Calculated properties

The reaction Sn-O + HBr → Sn-Br + H-O of one molecule with one Sn-O bond in SnO₂ in the amorphous state (Sn–O bond length 2.04 Å (one bond, chosen for a low-energy TS), attacked Sn 6-fold coordinated by O, leaving O 3-fold coordinated by Sn, bond angles 100° and 121° relative to the reacting bond, structure without the molecule, before it comes) was studied in r2SCAN+rVV10 (remark: a learned potential made the glass), where its net atomic charge on the attacked Sn (Bader) equals 2.54 e and its Bader charge on the leaving O atom equals -1.26 e.